{"compound": "Cu(CF3C(O)CC(CF3)O)(cod) adsorbed on Al/Cu-terminated θ-CuAl2(101)", "system": "cod: 1,5-cyclooctadiene", "method": "rev-vdW-DF2", "remark": "some starts fell apart, so it may be short-lived", "d_max(Cu-C) within the adsorbate [Å]": 2.35, "d_max(O-C) within the adsorbate [Å]": 1.47, "length of the Cu–O bond in the adsorbed state [Å]": 2.21, "d_max(C-F) within the adsorbate [Å]": 1.38}